Crystal & Space group & System & Functional & Remark & VBM depth below vacuum [eV] & measured \\
\hline
PtSnSSe$_{3}$ & Pm & ultrathin sheet, thickness 1 layer & LDA & doubtful & 5.5 & - \\
rutile-type ZnF$_{2}$(110) surface & - & t$_{film}$ = 6.7 Å & WC & - & 8.6 & - \\
SnHfO$_{4}$(001) surface & P2$_{1}$/m & t$_{film}$ = 13.6 Å & HSE06@PBE & - & 7.9 & - \\
ThSiO4 & I41/amd & (110) surface, 10.1 Å film & HSE06 & - & 8.1 & - \\
ordered Sn$_{0.5}$Ge$_{0.5}$SSe & Cm & ultrathin sheet, thickness 1 layer & LDA & - & 6.0 & - \\
wurtzite HgTe(10$\bar{1}$0) surface & - & t$_{film}$ = 15.9 Å & PBEsol & - & 4.9 & HgTe (F-43m): ionisation energy 5.5 eV (photoelectric threshold) \\
orthorhombic ZnAs(001) surface & - & t$_{film}$ = 11.5 Å & HSE06@PBE & - & 5.1 & - \\
Na3Cl2Br & I4/mmm & (110) surface, 8.6 Å film & PBEsol & - & 6.5 & - \\
ordered Ga$_{0.2}$Al$_{0.8}$As(100) surface & I$\bar{4}$ & t$_{film}$ = 4.5 Å & r2SCAN & - & 4.8 & - \\
zinc-blende TiC & F-43m & (110) surface, 6.7 Å film & PBE & - & 3.7 & - \\
TiGeO$_{4}$(100) surface & Pmn2$_{1}$ & t$_{film}$ = 4.4 Å & PBE & - & 6.6 & - \\
Mg$_{3}$P$_{2}$(11$\bar{2}$0) surface & P$\bar{3}$m1 & t$_{film}$ = 12.4 Å & PBEsol & - & 4.3 & - \\
AlScO$_{3}$(001) surface & C2/m & t$_{film}$ = 11.5 Å & PBEsol & - & 6.5 & - \\
Pb$_{2}$Si$_{3}$C$_{5}$(100) surface & C2 & t$_{film}$ = 3.7 Å & HSE06@PBE & - & 4.4 & - \\
ordered GaTe$_{0.5}$Se$_{0.5}$ & R3m & ultrathin sheet, 2L & r2SCAN & doubtful & 5.0 & - \\
PbMgO$_{2}$ & P4mm & ultrathin sheet, thickness 1 layer & HSE06@PBE & doubtful & 5.8 & - \\